At the PET-OMAD-S (machine-learned potential) level, W2NbCN2 (space group C2) shows a frequency of the lowest Γ-point optical mode (negative values denote imaginary frequencies) of 196.8 1/cm.
According to DFT-PBEsol, TiHfCSi (space group Pmn2_1) has a frequency of the lowest Γ-point optical mode (negative values denote imaginary frequencies) of 79.09 1/cm.
According to DFT-PBEsol, YSc3In2N6 (space group C2/m) has a frequency of the lowest Γ-point optical mode (negative values denote imaginary frequencies) of 130.7 1/cm.
According to MACE-MPA-0 (machine-learned potential), PdIr (space group P4/mmm) has a frequency of the lowest Γ-point optical mode (negative values denote imaginary frequencies) of 142.7 1/cm.
At the PET-OMat-S (machine-learned potential) level, ordered In0.5Ga0.5Sb (space group P3m1) shows a frequency of the lowest Γ-point optical mode (negative values denote imaginary frequencies) of 31.57 1/cm.
According to PET-OMAD-S+D3(BJ) (machine-learned potential), MoSeTe (space group P6_3mc) has a frequency of the lowest Γ-point optical mode (negative values denote imaginary frequencies) of 38.50 1/cm.
At the PET-OMat-S (machine-learned potential) level, SnGe4Se2Te3 (space group Cm) shows a frequency of the lowest Γ-point optical mode (negative values denote imaginary frequencies) of 39.91 1/cm.
According to Stillinger-Weber (force field), ordered ZnS0.8Se0.2 (space group R3m) has a frequency of the lowest Γ-point optical mode (negative values denote imaginary frequencies) of 46.83 1/cm.
According to EAM (force field), AlNiCoFe (space group P4mm) has a frequency of the lowest Γ-point optical mode (negative values denote imaginary frequencies) of 182.3 1/cm.
At the DFT (LDA) level, rubidium graphite (space group P6/mmm) shows a frequency of the lowest Γ-point optical mode (negative values denote imaginary frequencies) of 63.21 1/cm.
According to MACE-MPA-0 (machine-learned potential), NiCoHfSi2 (space group C2/m) has a frequency of the lowest Γ-point optical mode (negative values denote imaginary frequencies) of 70.84 1/cm.
According to PET-OMAD-S+D3(BJ) (machine-learned potential), BiSbSe2I2 (space group Pmc2_1) has a frequency of the lowest Γ-point optical mode (negative values denote imaginary frequencies) of 35.09 1/cm.
According to PET-OMat-S (machine-learned potential), NiCoFe2B2 (space group Fmm2) has a frequency of the lowest Γ-point optical mode (negative values denote imaginary frequencies) of 117.5 1/cm.
According to DFT-PBE, Te2As2S (space group C2/m) has a frequency of the lowest Γ-point optical mode (negative values denote imaginary frequencies) of -121.9 1/cm.
According to DFT-PBE, Fe2SbAsS2 (space group Pc) has a frequency of the lowest Γ-point optical mode (negative values denote imaginary frequencies) of 116.7 1/cm.
According to MACE-MPA-0 (machine-learned potential), SnFe3 (space group Fm-3m) has a frequency of the lowest Γ-point optical mode (negative values denote imaginary frequencies) of 166.4 1/cm.